Computed values

[the study of adsorption in HSE06 (starting from r2SCAN+rVV10's structures)] bismuth copper oxyselenide (102) surface (space group P4/nmm, tetragonal): energy of adsorption of CO from the Heyd–Scuseria–Ernzerhof (HSE06) functional = -0.53 eV
[the study of adsorption in HSE06 (starting from r2SCAN+rVV10's structures)] Cd2As3Cl (110) surface (space group C2/c, monoclinic): energy of adsorption of CO from the Heyd–Scuseria–Ernzerhof (HSE06) functional = -0.24 eV
[the study of adsorption in HSE06 (starting from r2SCAN's structures)] ZrOSe (001) surface (space group P4/nmm, tetragonal): energy of adsorption of CO from the Heyd–Scuseria–Ernzerhof (HSE06) functional = -0.35 eV
[the study of adsorption in HSE06 (starting from r2SCAN+rVV10's structures)] ErLuCl6 (01-12) surface (space group R-3, rhombohedral): energy of adsorption of CO from the Heyd–Scuseria–Ernzerhof (HSE06) functional = -0.47 eV
[the study of adsorption in HSE06 (starting from r2SCAN+rVV10's structures)] CuGa5Te8 (001) surface (space group P-42m, tetragonal): energy of adsorption of CO from the Heyd–Scuseria–Ernzerhof (HSE06) functional = -0.51 eV
[the study of adsorption in HSE06 (starting from PBEsol's structures)] Sm5AgS8 (100) surface (space group I-4, tetragonal): energy of adsorption of CO from the Heyd–Scuseria–Ernzerhof (HSE06) functional = -0.42 eV
[the study of adsorption in HSE06 (starting from r2SCAN+rVV10's structures)] Cu3I2Cl (space group Cc), (010) surface: energy of adsorption of CO from the Heyd–Scuseria–Ernzerhof (HSE06) functional = -0.60 eV
[the study of adsorption in HSE06 (starting from r2SCAN's structures)] NbSBr (110) surface (space group Imm2, orthorhombic): energy of adsorption of CO from the Heyd–Scuseria–Ernzerhof (HSE06) functional = -0.83 eV